First-principles data

| crystal | case | method | remark | result |
|---|---|---|---|---|
| hydrogen at a Σ5 coincidence-site-lattice symmetric tilt boundary in fcc Al, (310) plane and [001] tilt axis | 0.99 solute atoms/nm² | r²SCAN | this method missed its lab check | E<sub>seg</sub> at the most stable site (reference: most stable site in bulk Al, negative = bound) -0.37 eV |
| the gas-phase abstraction Pt(MeCp)(CH3)3 + Br → Pt(cyclo[C(CH2)CHCHCHCH])(CH3)3 + HBr | - | PW6B95-D3(BJ)//ωB97X-D3(BJ) | the same calculation in ωB97M-V missed its lab check on transition metals' reaction enthalpies | H(products) − H(reactants) at 298 K 15.5 kJ mol⁻¹ |